Crystal	Symmetry	System	Functional	Remark	Result
In2PSb	P-4m2, no. 115	-	PBE+rVV10L	doubtful: it includes the strain energy of another functional's geometry	enthalpy of formation -0.08 eV per atom
CaAgGe	P-62m, no. 189	+1% biaxial strain in the (0001) plane	DFT-PBE	-	electronic density of states near the Fermi level (within about 0.2 eV) 0.602 states/eV per atom; E_strain 1.216 meV/atom; mean in-plane stress (negative in compression) 0.860 GPa
YAl3O6	R3	-	PET-OMat-S (machine-learned potential)	-	lowest zone-center optical phonon frequency (negative if imaginary) 151.0 cm⁻¹
Ba2TiSnO6	P4/mmm, no. 123	-	DFT-PBEsol	-	enthalpy of formation -2.80 eV per atom
wurtzite SiGe	-	-	DFT-PBE	-	V/N 21.9 Å3/atom
GaVS2Se2	P2/m	+5.4% shear strain between [010] and [100]	PBE+D3(BJ)	-	net magnetization 0.06 μ_B/atom
SnTe	-	2D slab	DFT-PBEsol	-	calculated E_gap 0.49 eV
LiNi2SbO4	P4/nmm, no. 129	-	DFT (r2SCAN)	-	max. atomic spin moment m_s 0.940 Bohr magnetons